Crystal & Symmetry & System & Theory & Remark & Substitutional energy [eV] \\
\hline
Bi2SrO4 & C2/m, no. 12 & substitutional palladium on the bismuth site (site 2 of 2), 1 out of 8 & MACE-MPA-0 (machine-learned potential) & doubtful: it includes the strain energy of another functional's geometry & 2.6 \\
Mg2C3 & C2/m, no. 12 & substitutional phosphorus on the carbon site (5-fold site), 1 out of 24 & HSE06 & doubtful: it includes the strain energy of another functional's geometry & 1.2 \\
Sn2Pb4S3Te3 & P3m1, no. 156 & substitutional gallium on the tin site (next to 3 S and 3 Te), 1 out of 6 & SCAN+rVV10 & doubtful: it includes the strain energy of another functional's geometry & 0.5 \\
2H-TaS2 & - & substitutional chlorine on the sulfur site, 1 out of 16 & LDA & doubtful: it includes the strain energy of another functional's geometry & -0.8 \\